Relaxed structures from a DFT study of interstitial Hf at the 90° Shockley partial in Si (Fd-3m)

They can include metastable forms and reference structures, such as a clean host or a free molecule. Learned potentials proposed many of the starting structures, and made any amorphous part.

The defect in the dipole's cell (HfSi576, charge +1, net moment 1 μB), relaxed in r2SCAN:
577
Lattice="18.8602 -18.9094 0.0129 21.0645 18.9094 -0.0214 0 0 15.3992" pbc="T T T"
Si 19.649 -16.152 0.014
Si 21.836 -15.35 0.017
Si 15.082 -12.993 0.013
Si 21.743 -12.993 0.013
Si 17.302 -12.202 0.015
Si 23.927 -12.165 0.013
Si 10.556 -9.858 0.012
Si 17.263 -9.839 0.013
Si 23.899 -9.824 0.012
Si 19.486 -9.06 0.013
Si 19.506 -6.703 0.015
Si 26.122 -6.707 0.01
Si 8.26 -5.882 0.008
Si 15.069 -5.895 0.006
Si 21.73 -5.922 0.015
Si 28.337 -5.946 0.034
Si 21.815 -3.57 0.018
Si 15.162 -3.529 0.007
Si 3.681 -2.759 0.017
Si 17.433 -2.758 0.009
Si 24.04 -2.792 0.018
Si 17.727 -0.408 0.018
Si 1.088 0.395 0.024
Si 19.963 0.394 0.005
Si 26.861 2.604 0.044
Si 20.254 2.743 0.011
Si 34.051 2.708 0.022
Si 7.344 2.79 0.001
Si 13.745 2.896 0.018
Si 22.505 3.538 0.012
Si 29.382 3.452 0.024
Si 15.953 3.609 0.01
Si 36.254 3.554 0.003
Si 29.371 5.843 0.009
Si 16.016 5.945 0.011
Si 22.621 5.897 0.005
Si 31.621 6.65 -0.004
Si 18.227 6.712 0.005
Si 24.867 6.67 0.006
Si 24.898 9.041 0
Si 11.645 9.065 -0.007
Si 18.248 9.059 0.005
Si 13.846 9.837 0.022
Si 20.457 9.848 -0.002
Si 27.132 9.829 0.011
Si 20.423 12.204 -0.006
Si 27.104 12.205 -0.001
Si 16.019 12.946 -0.014
Si 22.632 12.992 -0.007
Si 22.538 15.351 -0.011
Si 18.105 16.133 -0.016
Si 28.391 -3.601 0.071
Si 3.352 -0.4 0.077
Si 7.631 0.427 0.07
Si 13.821 12.174 0.051
Si 30.596 -2.841 0.155
Si 13.347 0.615 0.265
Si 31.129 -0.595 0.664
Si 11.134 0.618 1.256
Si 33.341 -0.596 1.658
Si 11.717 -3.422 1.806
Si 10.581 2.87 1.761
Si 16.343 -16.146 1.94
Si 18.54 -15.344 1.942
Si 18.431 -12.989 1.937
Si 25.028 -12.962 1.924
Si 13.904 -12.254 1.934
Si 20.637 -12.2 1.937
Si 13.895 -9.861 1.928
Si 20.599 -9.845 1.935
Si 27.189 -9.823 1.911
Si 16.134 -9.064 1.939
Si 29.407 -9.1 1.93
Si 9.437 -9.036 1.939
Si 22.806 -9.048 1.938
Si 29.402 -6.782 1.943
Si 16.161 -6.688 1.943
Si 22.828 -6.699 1.938
Si 9.437 -6.633 1.928
Si 18.407 -5.912 1.941
Si 25.043 -5.919 1.934
Si 11.688 -5.82 1.868
Si 25.124 -3.569 1.939
Si 4.834 -3.536 1.946
Si 18.503 -3.549 1.947
Si 33.747 -2.888 1.925
Si 20.751 -2.761 1.942
Si 14.053 -2.699 1.911
Si 21.01 -0.408 1.934
Si 27.58 -0.448 1.935
Si 23.271 0.385 1.898
Si 37.719 0.402 1.904
Si 23.609 2.732 1.926
Si 4.082 2.759 1.932
Si 16.964 2.758 1.941
Si 32.739 3.387 1.92
Si 19.191 3.547 1.938
Si 6.232 3.606 1.904
Si 12.714 3.732 1.923
Si 32.727 5.802 1.916
Si 19.298 5.902 1.931
Si 25.999 5.897 1.93
Si 12.737 6.04 1.933
Si 14.951 6.746 1.935
Si 21.524 6.695 1.929
Si 8.345 6.765 1.864
Si 28.275 9.035 1.933
Si 14.953 9.074 1.943
Si 21.557 9.055 1.926
Si 23.783 9.841 1.924
Si 17.153 9.85 1.929
Si 17.117 12.193 1.925
Si 23.757 12.207 1.921
Si 19.31 12.987 1.92
Si 25.979 13.007 1.924
Si 19.212 15.338 1.911
Si 21.398 16.14 1.912
Si 21.088 18.499 1.919
Si 31.591 -6.003 2.018
Si 27.341 -2.8 1.983
Si 7.057 -2.706 1.955
Si 14.525 -0.371 2.012
Si 4.482 0.412 1.998
Si 16.741 0.404 1.967
Si 30.385 2.64 2.019
Si 25.893 3.526 1.981
Si 28.264 6.636 1.957
Si 31.573 -3.677 2.089
Si 6.795 -0.34 2.106
Si 29.781 0.339 2.309
Si 11.232 -0.34 3.463
Si 34.272 0.342 3.663
Si 9.472 3.683 3.696
Si 26.09 -9.075 3.843
Si 12.78 -9.029 3.844
Si 12.791 -6.629 3.824
Si 10.657 -2.647 3.754
Si 24.279 -0.414 3.84
Si 36.579 -0.416 3.774
Si 1.108 0.402 3.841
Si 26.495 0.363 3.817
Si 34 2.706 3.815
Si 13.686 2.785 3.83
Si 36.223 3.535 3.828
Si 9.454 6.008 3.766
Si 31.616 6.639 3.849
Si 24.912 9.064 3.849
Si 20.413 12.193 3.847
Si 27.147 12.253 3.844
Si 22.621 12.982 3.844
Si 22.519 15.338 3.838
Si 18.11 16.146 3.834
Si 19.659 -16.148 3.865
Si 21.842 -15.344 3.868
Si 15.073 -13.009 3.853
Si 21.74 -12.994 3.862
Si 17.296 -12.213 3.858
Si 23.931 -12.198 3.859
Si 10.552 -9.867 3.859
Si 23.891 -9.856 3.858
Si 17.265 -9.849 3.858
Si 19.489 -9.063 3.859
Si 19.517 -6.704 3.86
Si 26.09 -6.749 3.856
Si 28.305 -6.05 3.862
Si 15.052 -5.869 3.865
Si 21.74 -5.911 3.861
Si 8.323 -5.802 3.862
Si 28.326 -3.746 3.879
Si 21.837 -3.557 3.859
Si 34.818 -3.608 3.876
Si 15.12 -3.492 3.873
Si 8.31 -3.388 3.853
Si 3.655 -2.769 3.862
Si 24.062 -2.767 3.859
Si 17.411 -2.743 3.873
Si 3.338 -0.408 3.867
Si 17.707 -0.393 3.931
Si 13.428 0.428 3.904
Si 19.973 0.396 3.889
Si 20.266 2.746 3.861
Si 26.999 2.687 3.898
Si 7.299 2.892 3.856
Si 22.518 3.54 3.854
Si 15.901 3.56 3.861
Si 29.365 5.827 3.911
Si 15.993 5.913 3.862
Si 22.629 5.904 3.851
Si 18.21 6.69 3.855
Si 24.874 6.691 3.854
Si 11.645 6.773 3.855
Si 18.237 9.041 3.851
Si 11.641 9.092 3.863
Si 13.856 9.822 3.877
Si 20.447 9.836 3.852
Si 27.153 9.861 3.852
Si 13.841 12.144 3.907
Si 16.019 12.959 3.859
Si 30.457 -2.872 4.024
Si 29.332 3.431 3.97
Si 7.705 0.602 4.123
Si 29.898 -0.622 4.514
Si 9.908 0.609 5.125
Si 27.697 -0.623 5.544
Si 10.447 2.852 5.629
Si 11.706 -3.433 5.739
Si 33.429 -0.427 5.689
Si 37.706 0.395 5.696
Si 8.36 6.747 5.716
Si 21.109 18.507 5.737
Si 16.314 -16.155 5.776
Si 18.52 -15.356 5.786
Si 18.421 -12.998 5.786
Si 25.027 -12.947 5.797
Si 13.951 -12.202 5.777
Si 20.628 -12.209 5.787
Si 20.589 -9.854 5.787
Si 13.92 -9.827 5.767
Si 27.196 -9.831 5.763
Si 22.797 -9.064 5.782
Si 29.401 -9.068 5.798
Si 9.433 -9.044 5.785
Si 16.154 -9.046 5.78
Si 16.179 -6.68 5.779
Si 22.814 -6.718 5.786
Si 29.398 -6.747 5.808
Si 9.434 -6.643 5.783
Si 31.601 -5.999 5.842
Si 18.423 -5.906 5.783
Si 25.024 -5.949 5.78
Si 11.68 -5.83 5.762
Si 4.819 -3.553 5.778
Si 25.082 -3.614 5.784
Si 18.524 -3.548 5.783
Si 27.291 -2.904 5.777
Si 20.774 -2.754 5.786
Si 33.702 -2.791 5.777
Si 7.027 -2.709 5.769
Si 14.012 -2.693 5.821
Si 21.055 -0.405 5.8
Si 4.32 0.406 5.819
Si 23.294 0.399 5.786
Si 23.6 2.747 5.786
Si 4.087 2.77 5.78
Si 16.951 2.752 5.789
Si 19.187 3.541 5.783
Si 25.875 3.528 5.788
Si 32.874 3.515 5.771
Si 6.242 3.628 5.8
Si 12.66 3.586 5.756
Si 12.706 5.931 5.765
Si 19.296 5.9 5.781
Si 25.981 5.894 5.783
Si 32.796 5.887 5.766
Si 14.916 6.704 5.788
Si 21.526 6.687 5.778
Si 28.234 6.67 5.804
Si 14.935 9.046 5.803
Si 21.557 9.048 5.775
Si 28.262 9.054 5.784
Si 17.144 9.82 5.778
Si 23.781 9.835 5.775
Si 17.119 12.161 5.772
Si 23.751 12.199 5.769
Si 19.305 12.987 5.77
Si 25.973 12.992 5.768
Si 19.214 15.344 5.763
Si 21.404 16.143 5.764
Si 31.577 -3.679 5.894
Si 6.528 -0.375 5.882
Si 16.579 0.41 5.853
Si 30.652 2.685 5.871
Si 14.258 -0.332 5.951
Si 31.246 0.377 6.122
Si 9.814 -0.372 7.31
Si 10.406 -2.68 7.596
Si 24.451 -0.418 7.649
Si 26.777 0.32 7.554
Si 34.527 0.376 7.582
Si 9.468 3.677 7.589
Si 9.445 5.999 7.643
Si 19.653 -16.151 7.71
Si 21.838 -15.349 7.715
Si 15.084 -12.992 7.706
Si 21.744 -12.992 7.712
Si 17.303 -12.199 7.712
Si 23.928 -12.164 7.712
Si 10.555 -9.858 7.711
Si 17.267 -9.835 7.71
Si 23.901 -9.823 7.709
Si 19.491 -9.052 7.711
Si 12.79 -9.047 7.693
Si 26.107 -9.042 7.688
Si 12.814 -6.663 7.673
Si 19.517 -6.693 7.713
Si 26.126 -6.703 7.703
Si 8.26 -5.882 7.707
Si 15.07 -5.894 7.705
Si 21.745 -5.905 7.711
Si 28.337 -5.935 7.726
Si 28.382 -3.59 7.733
Si 34.802 -3.628 7.682
Si 8.184 -3.509 7.697
Si 15.163 -3.528 7.705
Si 21.845 -3.547 7.713
Si 3.68 -2.759 7.717
Si 17.436 -2.756 7.708
Si 24.079 -2.758 7.704
Si 17.732 -0.406 7.718
Si 36.732 -0.41 7.652
Si 1.087 0.395 7.725
Si 19.972 0.396 7.703
Si 20.257 2.745 7.712
Si 27.052 2.68 7.654
Si 34.041 2.711 7.691
Si 7.344 2.79 7.701
Si 13.743 2.897 7.718
Si 29.355 3.446 7.734
Si 22.509 3.54 7.709
Si 15.951 3.61 7.71
Si 36.246 3.554 7.691
Si 29.376 5.839 7.71
Si 16.016 5.946 7.712
Si 22.621 5.899 7.71
Si 11.649 6.741 7.686
Si 18.227 6.713 7.706
Si 24.866 6.678 7.709
Si 31.622 6.652 7.689
Si 24.897 9.046 7.705
Si 11.646 9.063 7.694
Si 18.248 9.059 7.706
Si 13.846 9.838 7.731
Si 20.457 9.848 7.7
Si 27.132 9.829 7.712
Si 20.422 12.204 7.695
Si 27.104 12.205 7.699
Si 16.018 12.946 7.688
Si 22.632 12.992 7.696
Si 22.537 15.351 7.691
Si 18.101 16.134 7.686
Si 30.592 -2.846 7.847
Si 3.352 -0.4 7.778
Si 7.63 0.427 7.77
Si 13.82 12.175 7.765
Si 13.344 0.615 7.965
Si 31.147 -0.598 8.292
Si 11.132 0.618 8.956
Si 33.338 -0.596 9.335
Si 11.717 -3.421 9.505
Si 10.58 2.87 9.462
Si 16.346 -16.145 9.625
Si 18.543 -15.343 9.635
Si 18.432 -12.988 9.634
Si 25.028 -12.96 9.623
Si 13.912 -12.247 9.629
Si 20.638 -12.198 9.635
Si 13.9 -9.855 9.625
Si 20.6 -9.843 9.633
Si 27.189 -9.819 9.609
Si 16.138 -9.06 9.637
Si 29.406 -9.094 9.629
Si 9.438 -9.034 9.638
Si 22.808 -9.045 9.635
Si 29.401 -6.774 9.635
Si 16.165 -6.684 9.641
Si 22.832 -6.696 9.634
Si 9.437 -6.632 9.627
Si 18.411 -5.909 9.638
Si 25.047 -5.914 9.627
Si 11.688 -5.82 9.567
Si 25.132 -3.563 9.629
Si 4.834 -3.536 9.646
Si 18.51 -3.546 9.643
Si 33.738 -2.884 9.623
Si 20.76 -2.759 9.635
Si 14.053 -2.699 9.609
Si 21.039 -0.408 9.622
Si 27.643 -0.43 9.595
Si 23.316 0.375 9.573
Si 37.714 0.403 9.605
Si 23.612 2.725 9.626
Si 4.081 2.759 9.631
Si 16.963 2.758 9.639
Si 32.766 3.4 9.602
Si 19.19 3.547 9.636
Si 25.899 3.508 9.559
Si 6.232 3.607 9.604
Si 12.713 3.732 9.624
Si 32.739 5.813 9.607
Si 19.298 5.902 9.632
Si 26.006 5.884 9.626
Si 12.737 6.039 9.634
Si 14.95 6.745 9.637
Si 21.524 6.695 9.632
Si 8.345 6.768 9.564
Si 28.275 9.035 9.636
Si 14.953 9.073 9.647
Si 21.557 9.056 9.628
Si 23.784 9.84 9.629
Si 17.153 9.851 9.63
Si 17.116 12.194 9.625
Si 23.757 12.206 9.624
Si 19.309 12.988 9.621
Si 25.98 13.007 9.624
Si 19.211 15.339 9.61
Si 21.397 16.141 9.613
Si 21.085 18.5 9.621
Si 31.583 -5.981 9.729
Si 27.348 -2.784 9.655
Si 7.057 -2.706 9.655
Si 14.523 -0.371 9.71
Si 4.482 0.412 9.698
Si 16.739 0.404 9.663
Si 30.428 2.659 9.707
Si 28.271 6.636 9.652
Si 31.553 -3.645 9.805
Si 6.794 -0.34 9.806
Si 29.853 0.362 9.958
Si 11.232 -0.34 11.163
Si 34.255 0.334 11.356
Si 9.471 3.685 11.396
Si 15.076 -13.006 11.549
Si 26.091 -9.07 11.541
Si 12.788 -9.019 11.543
Si 12.795 -6.623 11.522
Si 10.657 -2.647 11.453
Si 24.258 -0.447 11.542
Si 36.569 -0.418 11.475
Si 26.468 0.324 11.465
Si 1.106 0.403 11.541
Si 26.912 2.687 11.522
Si 34.032 2.702 11.483
Si 13.686 2.784 11.529
Si 22.516 3.535 11.548
Si 36.246 3.538 11.519
Si 9.453 6.009 11.466
Si 31.638 6.66 11.54
Si 24.917 9.052 11.55
Si 20.414 12.194 11.546
Si 27.148 12.252 11.544
Si 22.621 12.983 11.545
Si 22.519 15.34 11.537
Si 18.108 16.146 11.533
Si 19.656 -16.147 11.564
Si 21.841 -15.343 11.568
Si 21.739 -12.993 11.561
Si 17.298 -12.213 11.557
Si 23.931 -12.196 11.557
Si 10.562 -9.852 11.558
Si 23.892 -9.853 11.556
Si 17.265 -9.849 11.557
Si 19.489 -9.066 11.558
Si 19.513 -6.708 11.558
Si 26.09 -6.742 11.553
Si 28.307 -6.042 11.557
Si 15.055 -5.866 11.563
Si 21.736 -5.92 11.558
Si 8.323 -5.803 11.562
Si 28.324 -3.731 11.555
Si 21.826 -3.569 11.557
Si 34.814 -3.605 11.57
Si 15.122 -3.49 11.57
Si 8.31 -3.388 11.553
Si 3.655 -2.768 11.562
Si 24.051 -2.792 11.552
Si 17.413 -2.743 11.568
Si 3.338 -0.407 11.567
Si 17.71 -0.394 11.622
Si 13.428 0.427 11.602
Si 19.978 0.393 11.573
Si 20.264 2.743 11.557
Si 7.298 2.893 11.556
Si 15.901 3.558 11.56
Si 15.993 5.91 11.561
Si 22.631 5.898 11.552
Si 29.393 5.856 11.613
Si 18.209 6.69 11.555
Si 24.882 6.67 11.553
Si 11.644 6.776 11.554
Si 18.237 9.041 11.551
Si 11.639 9.096 11.561
Si 13.854 9.826 11.578
Si 20.446 9.837 11.552
Si 27.153 9.86 11.552
Si 13.836 12.151 11.607
Si 16.017 12.961 11.559
Si 30.423 -2.801 11.744
Si 29.433 3.476 11.672
Si 7.706 0.603 11.822
Si 29.882 -0.486 12.176
Si 9.908 0.609 12.825
Si 27.572 -0.739 13.294
Si 10.448 2.852 13.329
Si 11.707 -3.432 13.439
Si 33.424 -0.431 13.397
Si 37.7 0.393 13.395
Si 8.36 6.749 13.415
Si 21.106 18.508 13.437
Si 16.313 -16.157 13.479
Si 18.519 -15.358 13.487
Si 18.418 -13 13.487
Si 25.027 -12.945 13.496
Si 13.964 -12.193 13.478
Si 20.626 -12.212 13.487
Si 20.585 -9.858 13.487
Si 13.923 -9.82 13.467
Si 27.196 -9.828 13.462
Si 22.793 -9.071 13.482
Si 29.401 -9.063 13.496
Si 9.435 -9.043 13.485
Si 16.157 -9.045 13.48
Si 16.177 -6.68 13.478
Si 22.803 -6.727 13.486
Si 29.396 -6.739 13.506
Si 9.435 -6.643 13.483
Si 25.015 -5.967 13.483
Si 31.594 -5.979 13.534
Si 18.419 -5.911 13.482
Si 11.682 -5.829 13.462
Si 4.819 -3.553 13.477
Si 18.516 -3.554 13.482
Si 25.045 -3.635 13.492
Si 27.277 -3.008 13.499
Si 20.763 -2.767 13.483
Si 33.704 -2.791 13.476
Si 7.027 -2.709 13.469
Si 14.014 -2.694 13.519
Si 21.026 -0.418 13.492
Si 4.321 0.407 13.518
Si 16.582 0.409 13.548
Si 23.253 0.381 13.471
Hf 28.296 1.685 13.459
Si 23.571 2.721 13.483
Si 4.085 2.771 13.48
Si 16.952 2.751 13.487
Si 19.188 3.539 13.48
Si 25.829 3.506 13.482
Si 6.241 3.629 13.5
Si 12.66 3.586 13.456
Si 32.999 3.55 13.458
Si 12.705 5.931 13.464
Si 19.296 5.898 13.479
Si 25.994 5.877 13.485
Si 32.805 5.914 13.466
Si 14.916 6.702 13.486
Si 21.525 6.686 13.476
Si 28.239 6.67 13.503
Si 14.936 9.043 13.498
Si 21.557 9.047 13.473
Si 28.263 9.055 13.483
Si 17.144 9.82 13.476
Si 23.783 9.831 13.472
Si 17.119 12.163 13.47
Si 23.752 12.197 13.466
Si 19.305 12.987 13.469
Si 25.973 12.992 13.467
Si 19.215 15.344 13.461
Si 21.404 16.144 13.463
Si 31.567 -3.648 13.588
Si 6.529 -0.374 13.581
Si 14.261 -0.333 13.648
Si 30.805 2.76 13.627
Si 31.234 0.397 13.885
Si 9.815 -0.372 15.009
Si 10.407 -2.68 15.296
Si 34.52 0.371 15.291
Si 9.468 3.677 15.288
Si 9.445 5.999 15.342
Si 12.791 -9.048 15.395
Si 26.106 -9.045 15.389
Si 12.814 -6.663 15.373
Si 34.805 -3.629 15.381
Si 8.184 -3.509 15.396
Si 24.322 -0.453 15.363
Si 36.73 -0.413 15.353
Si 26.573 0.262 15.373
Si 11.649 6.742 15.384
